Calculated properties

We ran optB88-vdW on the (001) facet of BaIr4In6 (I-42m) (9.9 Å thin film) and found that its DOS near E_F (about ±0.2 eV) is 0.670 states/eV per atom. We ran HSE03 on corundum-type gallia and found that its calculated largest eigenvalue gap in the neighborhood of the Fermi level is 4.253 eV and its calculated ε(lowest unoccupied) − ε(highest occupied) is 4.253 eV. Experimentally, Ga2O3 (R-3c) has a band gap of 5.1 eV (α, corundum). We ran vdW-DF2 on the As_Te defect in Ag2SnSe2Te (Cm) (substitution level 1/6) (remark: doubtful: it includes the strain energy of another functional's geometry) and found that its substitution energy is 0.66 eV. We ran optPBE-vdW on Ti5MoRu4 (P4/mmm) (remark: doubtful: it includes the strain energy of another functional's geometry) and found that its formation energy per atom is -0.62 eV/atom.